Computed values

The (100) facet of Zr2PtSi2Ge (space group #31) (d_slab = 6.0 Å) was studied in PBEsol, where its DOS within ~0.2 eV of E_F equals 0.594 states/eV per atom.

The (001) surface of Co8Au (space group I4/mmm) (7.1 Å film) was studied in HISS (remark: doubtful: the cells may be in different spin or electronic states, so their differences needn't come from the stated change), where its DOS within ~0.2 eV of E_F equals 0.140 states/eV per atom, its spin polarization P close to the Fermi level equals 53.65 % and its highest spin moment of any atom equals 2.239 μ_B.

The (010) surface of Pd3Ge (space group Pnma) (7.8 Å film) was studied in r²SCAN, where its DOS within ~0.2 eV of E_F equals 0.464 states/eV per atom.

The (010) facet of Pt3Cu7 (space group #12) (d_slab = 3.7 Å) was studied in r²SCAN, where its DOS within ~0.2 eV of E_F equals 0.413 states/eV per atom.

Within PBEsol, the (010) facet of Y2PdCuAl4 (space group #38) (d_slab = 10.6 Å) is found to have a DOS within ~0.2 eV of E_F of 0.495 states/eV per atom.

A (100) surface slab of HfTi2Al2 (with a thickness of about 7 Å, orientation given in the ordered crystal's own axes) was studied in HSE12s, where its DOS within ~0.2 eV of E_F equals 0.730 states/eV per atom.

LaNiBN (space group #129) was studied in r²SCAN, where its DOS within ~0.2 eV of E_F equals 0.411 states/eV per atom.

Within LDA, Hf4S (space group #13) is found to have a DOS within ~0.2 eV of E_F of 0.576 states/eV per atom.

Within r²SCAN, a (010) film of Sc3In2Se6 (about 12 Å thick (on the ordered crystal's own axes), with Bi for the outermost In) is found to have a DOS within ~0.2 eV of E_F of 0.290 states/eV per atom.

Within PBEsol, the (101) facet of Sc5Ru4In (space group #123) (d_slab = 9.4 Å) is found to have a DOS within ~0.2 eV of E_F of 0.872 states/eV per atom.

Within LDA, the (100) facet of CoNiSi4 (space group #59) (d_slab = 5.6 Å) (remark: doubtful) is found to have a DOS within ~0.2 eV of E_F of 0.493 states/eV per atom.

The (10-11) facet of Ti2Ni2Zn3 (space group #166) (d_slab = 10.7 Å) was studied in r2SCAN+rVV10, where its DOS within ~0.2 eV of E_F equals 0.571 states/eV per atom.

The (100) facet of SrAg3Ga (space group #107) (d_slab = 9.4 Å) was studied in HSE06 (remark: doubtful), where its DOS within ~0.2 eV of E_F equals 0.292 states/eV per atom.

The (10-11) surface of RhPt2Sn4 (space group R-3m) (3.6 Å film) was studied in r²SCAN (remark: doubtful: the k-mesh, or the interpolation on it, may be too coarse), where its DOS within ~0.2 eV of E_F equals 0.581 states/eV per atom.

Within optPBE-vdW, TiNi2Ga (space group #123) is found to have a DOS within ~0.2 eV of E_F of 0.814 states/eV per atom and a ⟨v_F⟩ of 2.685 10⁵ m/s.

The (100) facet of MgLaPt (space group #129) (d_slab = 4.2 Å) was studied in r²SCAN, where its DOS within ~0.2 eV of E_F equals 0.717 states/eV per atom.

Within PBEsol, the (110) facet of BaZn (space group #221) (d_slab = 11.3 Å) is found to have a DOS within ~0.2 eV of E_F of 0.852 states/eV per atom.

The (11-20) facet of RuNi (space group #156) (d_slab = 6.6 Å) was studied in HSEsol, where its DOS within ~0.2 eV of E_F equals 0.866 states/eV per atom.

Within rev-vdW-DF2, a nanosheet of MoReS4 (space group #12) (1-layer-thick film) is found to have a DOS within ~0.2 eV of E_F of 0.353 states/eV per atom.

The (100) facet of PuPd2Si2 (space group #139) (d_slab = 8.1 Å) was studied in LDA (remark: not the ground state), where its DOS within ~0.2 eV of E_F equals 2.218 states/eV per atom, its spin polarization P close to the Fermi level equals 72.05 % and its highest spin moment of any atom equals 5.330 μ_B.

Within r²SCAN, a (10-10) surface slab of Mg2Eu (thickness of about 11 Å, with substitution of the outermost Eu by Sr) is found to have a DOS within ~0.2 eV of E_F of 0.827 states/eV per atom, a spin polarization P close to the Fermi level of 19.70 % and a highest spin moment of any atom of 7.143 μ_B.

Within HSE06, a (010) surface slab of Au4CuGa (~11 Å slab cut parallel to {001} of the tetragonal parent structure, with Ag occupying the outermost Au sites) (remark: doubtful) is found to have a DOS within ~0.2 eV of E_F of 0.303 states/eV per atom.

Within r²SCAN, the (10-11) facet of Rh2Ni3 (space group #166) (d_slab = 8.9 Å) is found to have a DOS within ~0.2 eV of E_F of 1.097 states/eV per atom, a spin polarization P close to the Fermi level of -47.43 % and a highest spin moment of any atom of 1.054 μ_B.

The (110) facet of MgCo5Ga4 (space group #123) (d_slab = 8.1 Å) was studied in r²SCAN (remark: doubtful), where its DOS within ~0.2 eV of E_F equals 0.516 states/eV per atom, its spin polarization P close to the Fermi level equals -12.10 % and its highest spin moment of any atom equals 1.682 μ_B.